According to r2SCAN+rVV10 with HSE06 band edges, Fm-3m Ca(110) on Pnnm RuSb2(110) (remark: this method failed a lab check: a barrier's change between two metals on one substrate) has an n-type barrier height of -0.0287 eV and a p-type barrier height of 0.550 eV. At the r2SCAN+rVV10 level, a LiPb(10-11)/Cu2CdSiTe4(103) junction, fit 3 shows a smallest cross-interface atomic separation of 2.63 Å and an interface dipole Δ of -1.51 eV.